Calculations on a surface Si atom (bonded to H and 3 Si; 2.9 Å below the adsorbate-free surface's top heavy atom) beside reacted H2O2 (split into 2 × OH (on Si)) on Si(100)-(2×1):H,OH with one of each on every dimer and all OH along the same edge of the row (at a coverage of 0.85/nm²) with HSE06 ΔSCF on r²SCAN+rVV10 geometries (remark: other products may be lower) yield a binding energy E_b of the silicon 2p3/2 level with respect to the vacuum level of the surface without adsorbates (calibrated to one measured line) of 103.55 eV and a Si 2p3/2 CLS relative to the substrate component of -0.13 eV.

Calculations on a Si atom (in a molecule with no bond to the surface; bonded to 3 O and C) of intact adsorbed SiPh(OMe)3 on amorphous SiO2 with 4.1 Si-CH3 per nm² (coverage 0.69 per nm²) with PBEsol ΔSCF on r²SCAN+rVV10 geometries (remark: its lab check passed, but had no case like this; one small patch, and a learned potential made the glass) yield a binding energy E_b of the silicon 2p3/2 level with respect to the vacuum level of the surface without adsorbates (calibrated to one measured line) of 106.29 eV and a Si 2p3/2 CLS relative to the substrate component of -1.54 eV.

Calculations on a surface Si atom (bonded to 3 N, and to O of the adsorbate; 0.3 Å below the adsorbate-free surface's top heavy atom) beside reacted acetic acid (split into C2H3O (on N and Si) and OH (on Si)) on pristine (0001) facet of β-phase Si₃N₄ (at a coverage of 0.67/nm²) with HSE06 ΔSCF on r²SCAN+rVV10 geometries (remark: its lab check passed, but had no case like this; the surface is metastable, as it has a lower form; other products may be lower) yield a binding energy E_b of the silicon 2p3/2 level with respect to the vacuum level of the surface without adsorbates (calibrated to one measured line) of 107.10 eV and a Si 2p3/2 CLS relative to the substrate component of 0.29 eV.

With RPBE ΔSCF on r²SCAN+rVV10 geometries, we obtain for a Si atom (bonded to 3 N, and to Ni of the surface) of intact adsorbed SiH(NMe2)3 on NiSi(010) (clean surface, Pnma indexing, b = shortest axis) (at a coverage of 0.89/nm²) (remark: its lab check passed, but had no case like this; the thin slab distorts; the surface is metastable, as it has a lower form; at best metastable, as a reacted form is lower) a Si 2p3/2 core-electron binding energy (CEBE) from E_F on a scale anchored to one measured line of 101.45 eV and a Si 2p3/2 CLS relative to the substrate component of 1.77 eV.

Calculations on a surface Si atom (bonded to 3 Co and Si, and to O of the adsorbate; level with the adsorbate-free surface's top heavy atom) beside reacted H2O2 (split into OH (on Si) and OH (on Co and Si)) on uncovered (111) face of CoSi₂ with a terminal silicon–cobalt–silicon trilayer (at a coverage of 0.91/nm²) with r²SCAN ΔSCF on r²SCAN+rVV10 geometries (remark: its lab check passed, but had no case like this; other products may be lower) yield a Si 2p3/2 core-electron binding energy (CEBE) from E_F on a scale anchored to one measured line of 99.60 eV, a Si 2p3/2 CLS relative to the substrate component of 0.21 eV, an initial-state term of ΔE_B(Si 2p3/2) relative to the substrate line of 0.19 eV and a final-state relaxation term in BE(Si 2p3/2) − BE(substrate Si 2p3/2) of 0.02 eV.

With PBEsol ΔSCF on r²SCAN+rVV10 geometries, we obtain for a Si atom (in Cl2Si; bonded to 2 Cl, and to 3 Ir of the surface) of reacted SiHCl3 (split into Cl2Si (on Ir), H (on Ir) and Cl (on Ir)) on adsorbate-free Ir(111) (at a coverage of 0.98/nm²) (remark: its lab check passed, but had no case like this; other products may be lower) a Si 2p3/2 core-electron binding energy (CEBE) from E_F on a scale anchored to one measured line of 100.79 eV.

Calculations on a Si atom (bonded to 4 F, and to 2 Ru of the surface) of intact adsorbed SiF4 on bare RuAl (110) substrate (at a coverage of 1.00/nm²) with RPBE ΔSCF on r²SCAN+rVV10 geometries (remark: its lab check passed, but had no case like this; partly dissociated, with a bond stretched by over 18%; at best metastable, as a reacted form is lower) yield a Si 2p3/2 core-electron binding energy (CEBE) from E_F on a scale anchored to one measured line of 101.79 eV.